Calculated properties

r²SCAN+SOC run on Mg1 Te4 Zn3 in P-43m finished: volume = 29.9 Å³/atom
DFT (PBEsol) run on Li7 Ni2 in P-31m finished: volume = 14.0 Å³/atom